Computed values

- Zr3Fe3GaGe2 (space group P-62m, No. 189): r2SCAN meta-GGA modulus of the germanium nuclear quadrupole coupling e²Qq/h 9.44 MHz, highest Ge NQR frequency 1.48 MHz
- TiCuSiAs (space group P4/nmm): r2SCAN meta-GGA modulus of the arsenic nuclear quadrupole coupling e²Qq/h 88.4 MHz, highest As NQR frequency 44.2 MHz